First-principles data

formula & space group & system & theory & computed direct gap E$_g$,dir [eV] \\
\hline
RhNbO$_4$ & P2/c & (001) slab, d$_{slab}$ = 7.7 Å & HSE06 & 2.075 \\
KCl$_2$ & C2/m & (010) slab, d$_{slab}$ = 8.6 Å & HSE12 & 3.986 \\